Within r²SCAN, Ba2Mg6CuZn in Fm-3m is found to have a formation energy of 0.0 eV per atom.
Ru4ScGe3 in I4/mmm, No. 139 was studied in r²SCAN, where its states at the Fermi level per eV per atom of its element (Sc 3d) equals 0.14, its states at the Fermi level per eV per atom of its element (Ru 4d) equals 0.24, its states at the Fermi level per eV per atom of its element (Ge 4s) equals 0.044 and its states at the Fermi level per eV per atom of its element (Ge 4p) equals 0.071.
Within r2SCAN+U shifted to the HSE06 gap, Na2VO8P2 in P4bm, No. 100 is found to have a refractive index at 589 nm (across c) of 1.60 and a refractive index at 589 nm (along c) of 1.71.
Sn5Ce2 in Cmmm, No. 65 was studied in r²SCAN, where its mean Bader basin volume (Ce) equals 22.5 Å³ and its mean Bader basin volume (Sn) equals 29.2 Å³.
Within r²SCAN, Sc6As2Te3S in C2/m, No. 12 is found to have a unscreened plasma energy of free electrons of 2.59 eV, a least unscreened plasma energy over polarisations of 1.73 eV, a lowest plasmon of 17.26 eV, a sunlight absorbed by an opaque piece of 59 %, a daylight through a 10 nm film of 48 % and a width of hyperbolic range of 0.46 eV.
Within r²SCAN, ZnAu2Sc3 in P-3m1, No. 164 is found to have a calculated band gap with spin-orbit coupling of 0.00 eV.
Cd2Ba2O2TeS in P3m1, No. 156 was studied in r2SCAN+rVV10, where its electrons per atom (filled shells, Te 5s) equals 1.9, its band centre from the valence band top (filled shells, Te 5s) equals -10.66 eV, its electrons per atom (filled shells, Te 5p) equals 5.2, its band centre from the valence band top (filled shells, Te 5p) equals -1.96 eV, its electrons per atom (filled shells, S 3p) equals 5.2 and its band centre from the valence band top (filled shells, S 3p) equals -2.77 eV.
YMg4Pd15 in P4/mmm was studied in r²SCAN, where its wavelength (dip in reflectance) equals 530 nm and its reflectance (dip in reflectance) equals 53 %.
In2Mg2RbCl7 in C2/m, No. 12 was studied in r2SCAN+rVV10, where its energy above hull equals 26 meV/atom, its cohesive energy equals 3.41 eV/atom and its density equals 3.24 g/cm³.
Within r2SCAN+rVV10, ScTe5 in Cmcm, No. 63 is found to have a field gradient Vzz (Sc) of -0.80 ×10²¹ V/m², a field gradient's asymmetry (Sc) of 0.97, a quadrupole coupling size (Sc) of 4.24 MHz and a highest NQR line (Sc) of 0.818 MHz.
LaPtGa3 in I-4m2 was studied in r²SCAN, where its volume equals 20 Å³ per atom.
Within r2SCAN+rVV10, CdRbGeAs2 in P-1, No. 2 is found to have a mean Bader basin volume (Rb) of 28.1 Å³, a mean Bader basin volume (Cd) of 22.3 Å³, a mean Bader basin volume (Ge) of 19.0 Å³ and a mean Bader basin volume (As) of 33.5 Å³.
Within HSE, PuCe2O4Se in P4/mmm, No. 123 is found to have a calculated band gap of 1.2 eV.
Within r²SCAN, NiDyGe in Pnma, No. 62 is found to have a formation energy of -0.8 eV per atom.
Within r²SCAN, Ga4Na in I4/mmm, No. 139 is found to have a nearest neighbours (Ga–Ga) of 2.47 Å and a nearest neighbours (Na–Ga) of 3.21 Å.
Within r²SCAN, half-Heusler NiTiSi is found to have an electron density of states mass of 2.4 m_e, an effective density of conduction states at 300 K of 9.3e+19 per cm³, a distance to the next conduction band of 0.64 eV, a hole mass of 1.4 m_e, a hole density of states mass of 7.2 m_e and an effective density of valence states at 300 K of 4.9e+20 per cm³.